{"compound": "neutral Y atom interacting with a neutral Zr atom in vacuum", "system": "lowest-lying state found, unrestricted orbitals", "method": "scalar-relativistic r²SCAN", "⟨S²⟩ at 0.7 Å": 0.76, "⟨S²⟩ at 0.8 Å": 0.77, "⟨S²⟩ at 0.9 Å": 0.75, "⟨S²⟩ at 1 Å": 3.76, "⟨S²⟩ at 1.1 Å": 0.76, "⟨S²⟩ at 1.2 Å": 3.76}
{"compound": "diamond-cubic germanium", "space_group": "#227", "system": "point defect S_Ge, expt. lattice, q = +2, Td", "method": "HSE06 hybrid DFT", "mean bond length d_S–Ge from the defect S to its 4 nearest Ge atoms (64-atom host supercell, 1×1×1 k-mesh) [Å]": 2.519}
{"compound": "gaseous (bis(trimethylsilyl)amido)diethylindium (InEt2(hmds))", "system": "C atom (bonded to 2 H, C and In; one of 2 alike), molecule in isolation", "method": "RPBE ΔSCF on r²SCAN+rVV10 geometries", "remark": "its lab check passed, but lacked some of these elements", "C 1s photoelectron peak position on a vacuum-referenced binding-energy scale calibrated with one experimental line [eV]": 289.40, "ΔBE(C 1s) vs. gas-phase CH4 (reference C bonded to 4 H) [eV]": -1.44}
{"compound": "bare RuAl(110)", "system": "N atom (bonded to 2 H and C, and to Ru of the surface) of intact adsorbed aniline, coverage 1.00 per nm²", "method": "r²SCAN ΔSCF on r²SCAN+rVV10 geometries", "remark": "its lab check passed, but had no case like this", "N 1s core-level binding energy (CLBE, Fermi-level reference, aligned to one measured peak) [eV]": 400.44}
{"compound": "first transition state in the aqueous cleavage of the Si-Si bond of Si(OH)-Si under the dimer of a nine-atom cage cut from Si(100) and capped with H (a cluster model of silicon) by F⁻", "system": "3 further explicit waters, etchant at 1 mol/L, associative path; at this point: Si-F forms", "method": "B3LYP-D4/C-PCM", "Si–Si distance to the leaving group [Å]": 2.418, "unsigned wavenumber of the imaginary mode [cm-1]": 81, "Si···F distance for the bond being formed [Å]": 2.126, "∠(incoming group···central atom–leaving group) [degrees]": 177}
{"compound": "amorphous phase of Si3N4", "system": "reaction Si-N + NH3 → Si-NH2 + H-N of one molecule with one Si-N bond, one typical bond, r = 1.74 Å, θ(Si–N–Si) = 118°/124° to it, nearest neighbors of attacked Si: 4 N, of leaving N: 3 Si", "method": "PBE0-D3(BJ) on r²SCAN+rVV10 geometries", "remark": "a learned potential made the glass; the attacked bond doesn't fully break", "calculated Γ-point band gap of the product supercell [eV]": 4.56}
{"compound": "reaction TiCpCl* → TiCl* + (Cp)* on N/Ti-terminated TiN(100)", "method": "optB88-vdW//rev-vdW-DF2", "remark": "the same calculation in rev-vdW-DF2 missed its lab check", "activation barrier relative to the adsorbed reactant [eV]": 2.04}
{"compound": "ZB AlN containing 16.7% scandium (cation basis)", "system": "fully relaxed, single Al40Sc8N48 SQS", "method": "r2SCAN meta-GGA", "remark": "not checked against measurements", "energy difference from the wurtzite phase, E − E_wurtzite [meV per formula unit]": 95.2}
{"compound": "amorphous HfO2 surface bearing 6.7 OH groups per nm²", "system": "reaction O-H* + Hf(NEtMe)4 → O-Hf(NEtMe)3* + HNEtMe (Hf(NEtMe)4 = tetrakis(ethylmethylamido)hafnium) at a full inhibitor layer of acetylacetone (enol) (bound by Hacac + OH* → C5H7O2* + H2O; 3.3 per nm²), less one molecule per cell,, surface cell area 1.19 nm²", "method": "optB88-vdW//r²SCAN+rVV10", "remark": "not checked against measurements; crowded by its periodic images; one patch of a glass that a learned potential made", "activation energy E_a referenced to the adsorbed state [eV]": 1.69}
{"compound": "bimolecular gas-phase exchange MoI4 + AlCl3 → MoClI3 + AlCl2I", "method": "collision-limit rate theory on CCSD(T)//ωB97X-D3(BJ)", "remark": "not checked against measurements; no saddle was found, and the real rate may be far lower", "log10 of an upper bound on the high-pressure-limit rate coefficient in cm³ molecule⁻¹ s⁻¹ at 100 °C": -12.3, "log10 of an upper bound on the high-pressure-limit rate coefficient in cm³ molecule⁻¹ s⁻¹ at 200 °C": -11.4, "log10 of an upper bound on the high-pressure-limit rate coefficient in cm³ molecule⁻¹ s⁻¹ at 300 °C": -10.8, "log10 of an upper bound on the high-pressure-limit rate coefficient in cm³ molecule⁻¹ s⁻¹ at 400 °C": -10.4}
{"compound": "gas-phase dissociation Mg(NEtMe)(OH)⁻ → Mg(NEtMe)⁻ + OH", "method": "ωB97M-V//ωB97X-D3(BJ)", "remark": "not checked against measurements", "energy change on dissociation at 0 K [eV]": 3.80}
{"compound": "amorphous In-Ga-Zn-O (In:Ga:Zn = 1:3:6)", "system": "Zn atom (bonded to 4 O; 3.53 Å from the defect) at an O vacancy (charge +2; the missing O was bonded to 1 Ga and 2 Zn; nearest metals Ga at 1.8 Å, Zn at 2.6 Å, Zn at 3.0 Å, Zn at 3.3 Å and Zn at 3.5 Å)", "method": "r2SCAN meta-GGA", "remark": "not checked against measurements; a learned potential made the glass; includes a lasting rearrangement of the glass; without the cell's charged background, about 0.2 eV higher per unit of positive charge; with the core hole its sign may differ", "initial-state contribution to the Zn 1s binding energy shift from the average over Zn atoms in the defect-free film [eV]": -0.49, "Zn 1s binding energy shift without final-state effects, relative to the same atom in the absence of the defect [eV]": -0.21}
{"compound": "clean Si0.5Ge0.5(001)-2×1", "system": "band of the rock of AsH2 bonded to Si (one mode per cell) at the reacting site after the step AsH3(g) → AsH2* + H* (at the two atoms of one dimer (bare Si and bare Si)), 2.5 nm² surface cell", "method": "DFT (PBEsol)", "remark": "not checked against measurements; the product may have lower forms", "infrared band strength per cell for out-of-plane polarisation [km/mol]": 2.7}
{"compound": "MnP-type NiSi", "space_group": "Pnma", "system": "Ag migration by the vacancy mechanism, path: the lowest for long-range travel, on Ni's site, paired with a vacancy of Ni", "method": "r2SCAN meta-GGA", "remark": "a rival form or path lies close; not checked against measurements", "migration volume ΔV_m = ∂E_m/∂P [Å3]": 4.8, "strain derivative of the migration barrier for biaxial strain in the (001) plane (tensile positive) [meV/%]": -20, "strain coefficient of the migration energy under uniaxial tension along [100] [meV/%]": 13}
{"compound": "tetragonal (P42/nmc) HfO2 with Sr on 6.25% of the cation sites and compensating vacancies on 3.12% of the O sites, with the dopants filling adjacent cation planes in turn, normal to the polar phase's c axis", "system": "stress-free, Hf30Sr2O62 cell", "method": "HSE06 hybrid DFT", "remark": "not checked against measurements; the tetragonal cell is distorted, and is tetragonal only on average", "calculated bandgap (counting any defect levels) [eV]": 5.80}
{"compound": "ZB indium phosphide", "system": "point defect Au_In", "method": "DD-RSH-CAM", "remark": "this charge state isn't settled", "closest gold–phosphorus distance, charge state +1 [Å]": 2.41, "Δr(Au) from the lattice site, q = +1 [Å]": 0.08}
{"compound": "In2Li3", "space_group": "#166", "system": "at the r2SCAN equilibrium geometry", "method": "r2SCAN meta-GGA", "mean Fermi velocity v_F [×10⁵ m/s]": 10.5}
{"compound": "aqueous conversion of [Ni(NO3)3(H2O)3]⁻ (octahedral, triplet, ligand bound by 3 O) to [Ni(NO3)3(H2O)]⁻ (octahedral, triplet, ligand bound by 5 O)", "system": "balanced by liquid water; ligand, in any protonation state: nitrate", "method": "r²SCAN-D4/SMD//B3LYP-D4 with no outer waters", "remark": "not checked against measurements", "ΔG⦵ at 25 °C [kJ mol⁻¹]": 7.0}
{"compound": "gas-phase reaction Si(OCH3)3(CH2CH2CH3) + cyclo[OSiH2OSiH2] → Si(OCH3)2(CH2CH2CH3)(OSiH2OSiH2OCH3)", "system": "second reactant: a molecular model of a siloxane ring of two Si; surface modeled: silica", "method": "r²SCAN-D4//ωB97X-D3(BJ)", "remark": "not checked against measurements", "enthalpy of activation at 298 K (singlet pathway, from separated reactants) [kJ mol⁻¹]": -6.2}
{"compound": "gas-phase reaction ScCp3 → ScCp2 + Cp", "method": "a collision-limit estimate on CCSD(T)//PBE0-D3(BJ) with Lindemann falloff", "remark": "not checked against measurements", "log10 of the upper limit to the rate constant in s⁻¹ at 300 °C in 100 Pa of N2": -6.9}
{"compound": "Si(100)-(2×1) slab fully F-capped at the dimers, one F per dimer atom", "system": "etch step (*Ge)SiF3 + *Ge-F → *Ge + *Ge + SiF4(g) (SiF4 leaving, with a neighbour's F; once the site has reacted with 2 F2; Ge in place of three of the site's Si neighbours), 1.18 nm² supercell", "method": "transition-state theory on HSE06-D3(BJ)//r²SCAN+rVV10 with a ωB97M-V cluster correction", "remark": "r2SCAN+rVV10 missed its lab check on barriers", "base-10 logarithm of the rate constant over the barrier, in s⁻¹, at 25 °C": 2.0, "base-10 logarithm of the rate constant over the barrier, in s⁻¹, at 250 °C": 6.7, "base-10 logarithm of the rate constant over the barrier, in s⁻¹, at 600 °C": 9.2}
{"compound": "amorphous In-Ga-Zn-O (In:Ga:Zn = 2:1:2)", "system": "Ga atom (neighbours O at 1.85, 1.87, 1.94, 1.98 and 1.98 Å; nearest metal Ga at 2.81 Å; 2.54 Å from the defect) at interstitial H (charge +1; as a hydroxyl; nearest metals Ga at 2.3 Å, Ga at 2.5 Å, Zn at 2.7 Å, Ga at 3.3 Å and In at 3.3 Å)", "method": "r2SCAN meta-GGA", "remark": "not checked against measurements; a learned potential made the glass; includes a lasting rearrangement of the glass; without the cell's charged background, about 0.2 eV higher per unit of positive charge; with the core hole its sign may differ", "initial-state contribution to the Ga 1s binding energy shift from the average over Ga atoms in the defect-free film [eV]": 0.05, "Ga 1s binding energy shift without final-state effects, relative to the same atom in the absence of the defect [eV]": 0.30}
{"compound": "a-SiCN:H with 21 at.% H (modeled as Si46N32C26H28)", "system": "one HF molecule", "method": "transition-state theory on rev-vdW-DF2 on r²SCAN+rVV10 geometries", "remark": "not checked against measurements; the glass is a bond-switching model; may hold only below about 10^-1 Pa; for the intact gas, which may also react with the glass; may be too low, as a cell with no path isn't counted; uncertain by an order of magnitude or more; a real film may be far more permeable; in some cells the gas reacts beyond the saddle, or one of the path's saddles is unconfirmed, so the barrier may be too low", "log₁₀[P/(mol m⁻¹ s⁻¹ Pa⁻¹)] for the dilute gas at 25 °C, 3-cell median": -23.9}
{"compound": "N on O's site in amorphous In-Ga-Zn oxide (In:Ga:Zn = 2:1:3)", "system": "at an O site originally bonded to Zn at 1.88 Å, Zn at 1.92 Å, In at 2.04 Å, Fermi level at the conduction band minimum, against ½N2 and ½O2", "method": "r2SCAN meta-GGA", "remark": "a learned potential made the glass; not checked against measurements, and a related check on crystals missed; a single hole may be bound too weakly; one site in one model", "E_f (q = 0) [eV]": 4.36}
{"compound": "amorphous In-Ga-Zn-O (In:Ga:Zn = 2:1:1)", "system": "In atom (neighbours O at 2.06, 2.14, 2.19, 2.28, 2.30 and 2.42 Å; nearest metal Zn at 3.03 Å), pristine structure from quench run 4", "method": "HSE06 ΔSCF on r²SCAN geometries", "remark": "not checked against measurements; a learned potential made the glass", "ΔE_B(In 3d) with respect to the pristine-film In average [eV]": 0.18}
{"compound": "CHNC* dissociation into CH* and CN* on the Co/Si-terminated CoSi(100) surface", "method": "rev-vdW-DF2", "TS N···C distance (bond cleavage) [Å]": 2.19, "magnitude of the imaginary vibrational wavenumber at the saddle point, slab kept rigid [cm-1]": 275, "net atomic Bader charges summed over the adsorbate in the transition state [e]": -1.33, "ZPE correction to the forward barrier [eV]": -0.07}
{"compound": "Zn/Ti co-substituted GaN in the layered hexagonal phase, kept flat, with cation-site fractions of 16.7% and 16.7%, respectively", "system": "fully relaxed, single Ga32Zn8Ti8N48 SQS", "method": "DFT (PBEsol)", "remark": "not checked against measurements", "energy difference from the wurtzite phase, E − E_wurtzite [meV per formula unit]": 286.7}
{"compound": "CuAl2", "space_group": "I4/mcm", "system": "Ar migration by the interstitial mechanism", "method": "r²SCAN+rVV10 on rescaled r²SCAN geometries", "remark": "not checked against measurements; the small cell strains the interstitial, raising its energy; the small cell strains the saddle, raising its energy", "E_m along [001] (no ZPE) [eV]": 0.26, "migration energy E_m along [001] including r2SCAN ZPE [eV]": 0.25}
{"compound": "monoclinic zirconia", "system": "C diffusing interstitially, path: the lowest for long-range travel within one plane, charge -2", "method": "DD-r²SCAN", "remark": "not checked against measurements", "lowest principal value of the elastic dipole difference, saddle point minus orientation-averaged ground state (positive = expansive) [eV]": -6.7, "intermediate principal value of the saddle-point elastic dipole tensor relative to the orientation-averaged ground state (positive = expansive) [eV]": 1.0, "ΔP_max, largest principal elastic dipole of the transition state after subtracting the orientation-averaged ground-state dipole (positive for dilatation of the crystal) [eV]": 9.7}
{"compound": "polar orthorhombic (Pca21) ZrO2 with Ba on 3.12% of the cation sites and compensating vacancies on 1.56% of the O sites", "system": "(111) film, -3% biaxial strain, one Zr31BaO63 SQS", "method": "r²SCAN+rVV10", "volumetric mass density [g/cm3]": 6.252, "effective frequency of the polar lattice vibrations [cm-1]": 314}
{"compound": "single H2O inserted into amorphous In-Ga-Zn oxide (10:1:1 cation ratio) as an intact molecule or an OH pair", "system": "at a site beside a void where it rests at charge 0 as two hydroxyls, with O bonded to In at 2.24 Å, In at 2.24 Å, In at 2.25 Å, and O bonded to Zn at 1.95 Å, In at 2.15 Å", "method": "DD-PBE0", "remark": "a learned potential made the glass; not checked against measurements, and a related check on crystals missed; one site in one model", "reaction energy for dissociation of the molecule into two hydroxyls [eV]": -0.33}
{"compound": "amorphous In-Ga-Zn-O (In:Ga:Zn = 1:3:2)", "system": "O atom (neighbours Ga at 1.82 Å (which has 4 O), Zn at 1.94 Å (4 O), Zn at 1.98 Å (4 O); 2.89 Å from the defect) at an O vacancy (charge +2; the missing O was bonded to 3 Ga; nearest metals Ga at 2.3 Å, Ga at 2.6 Å, Ga at 2.8 Å, Ga at 2.8 Å and Zn at 2.9 Å)", "method": "LAK with a full core hole on r²SCAN geometries", "remark": "such values missed their lab check; a learned potential made the glass", "ΔE_onset (O K-edge XAS, relative to the same atom without the defect) [eV]": -0.02, "ΔE_centroid (O K-edge XAS, relative to the same atom without the defect) [eV]": -0.21}